TaRhSi (Pnma), electrons; r2SCAN + spin-orbit coupling (remark: The undoped crystal's own electrons and holes change the coefficient by 10 μV/K or more up to 10²¹ per cm³ at 300 K, up to 10²¹ at 600 K and up to 10²¹ at 900 K, and the second set's often at heavier doping and lower temperature too. Those values, of which some even have their sign reversed, hang on the overlap, and on giving electrons and holes the same relaxation time. HSE06 gives these bands no gap); Seebeck coefficient at 600 K (doping 1e+18 per cm³) 8 μV/K; Seebeck coefficient at 600 K (doping 1e+19 per cm³) 8 μV/K; Seebeck coefficient at 600 K (doping 1e+20 per cm³) 7 μV/K; Seebeck coefficient at 600 K (doping 1e+21 per cm³) -12 μV/K
Na2ZrSe3 (C2/m), holes; HSE06 + spin-orbit coupling; highest power factor over relaxation time (300 K) 5.0 ×10¹⁰ W/(m K² s); highest power factor over relaxation time (600 K) 16 ×10¹⁰ W/(m K² s); highest power factor over relaxation time (900 K) 29 ×10¹⁰ W/(m K² s)